Simulation summary

crystal  symmetry  method  formation energy [eV/atom]
Gd$_{2}$K$_{3}$Cs$_{3}$Cl$_{12}$  P1  r2SCAN+rVV10  -2.51